DFT results

TiSi2 in Fddd, O migration by the interstitial mechanism, with a the shortest axis and c the longest, at the highest saddle for diffusion within the (010) plane, O next to 2 Si and 1 Ti; r2SCAN; vibrational quantum of O for the lower of two modes orthogonal to the reaction coordinate (rigid host) 33 meV; higher vibrational energy ħω of O perpendicular to the migration path (host atoms fixed) 88 meV
cobalt metal in P63/mmc, interstitial oxygen, FM order, global-minimum site, CN(O–Co) = 6; RPBE; O LVM energy (lowest of 3 modes, fixed host) 54 meV; ħω_2 of O in the frozen host (ω1 ≤ ω2 ≤ ω3) 56 meV; energy of the highest of the three local vibrational modes of O in a frozen host lattice 56 meV
iridium monosilicide in Pnma, interstitial oxygen, other low-energy O position, 2 Si + 1 Ir coordination, distance to nearest ideal Si site 1.39 Å; r2SCAN; O LVM energy (lowest of 3 modes, fixed host) 34 meV; ħω_2 of O in the frozen host (ω1 ≤ ω2 ≤ ω3) 82 meV; energy of the highest of the three local vibrational modes of O in a frozen host lattice 98 meV
dinickel silicide in Pnma, O_i diffusion, highest TS for [010] diffusion, O coordination: 1 Si + 2 Ni; r2SCAN; vibrational quantum of O for the lower of two modes orthogonal to the reaction coordinate (rigid host) 52 meV; higher vibrational energy ħω of O perpendicular to the migration path (host atoms fixed) 86 meV